DFT results

crystal, theory, remark, "log10 of the forward rate constant in s⁻¹ (200 °C, per site at unit coverages)", "log10 of the forward rate constant in s⁻¹ (300 °C, per site at unit coverages)", "log10 of the forward rate constant in s⁻¹ (400 °C, per site at unit coverages)", "log10 of the backward rate constant in s⁻¹ (300 °C, per site at unit coverages)"
reaction of adsorbed NH with adsorbed O to give adsorbed OH and adsorbed N on the (110) surface of RhAl terminated by both Al and Rh, harmonic transition-state theory on rev-vdW-DF2, this method missed its lab check on barriers, -7.8, -4.2, -1.7, 4.2